DFT (PBEsol) run on Al3GaAu2 (Pmmm, no. 47) finished: density of electronic states g(E) within roughly 0.2 eV on either side of the Fermi level = 0.388 states/eV per atom